First-principles data

| formula | case | method | mean length of its Zr-O bonds to the surface before the kick [Å] | mean length of its Zr-Cl bonds to the surface before the kick [Å] | q_Bader of the kicked Zr (before the kick) [e] | average QTAIM charge of the Cl atoms directly bonded to it before the impulse [e] | average QTAIM charge of the O atoms directly bonded to it before the impulse [e] |
|---|---|---|---|---|---|---|---|
| (-111) surface of monoclinic ZrO2, originally clean, then Cl-substituted (O replaced by 2 Cl, 3.0 per nm²) | recoil ejection of Zr from the surface, Zr launched straight out along the surface normal, 4×Zr-O + 2×Zr-Cl bonds, 2.35 Å under the highest atom, A = 1.33 nm², T = 0 K | r2SCAN | 2.05 | 2.67 | 2.56 | -0.69 | -1.31 |